DFT results

Formula & Theory & Remark & Result \\
\hline
silver diffusing through bulk ruthenium & RPBE & the same calculation in r2SCAN missed its lab check & diffusion activation energy Q, including any defect formation 4.45 eV \\
Cu grain-boundary diffusion in fcc Rh along the Σ5 (210)[001] symmetric tilt boundary & GGA-PBEsol & the same calculation in r2SCAN missed its lab check & [001] diffusion activation energy, migration plus any defect formation 1.75 eV; [1-20] diffusion activation energy, migration plus any defect formation 2.27 eV; minimum activation energy over directions, referenced to bulk diffusion -2.03 eV; activation enthalpy of s·δ·Dgb relative to volume diffusion, lowest-energy direction -2.29 eV \\
silver diffusing through bulk copper & rev-vdW-DF2 & the same calculation in r2SCAN missed its lab check & diffusion activation energy Q, including any defect formation 1.71 eV \\